{"compound": "interstitial H at the Σ9 (221)[1-10] symmetric tilt grain boundary in diamond-cubic Si", "system": "most stable interstitial site, charge 0, one solute atom per 1.33 nm²", "method": "DFT-r2SCAN", "remark": "not checked against measurements", "energy change on moving the solute from an interstitial site in bulk Si to the segregation site [eV]": -0.23}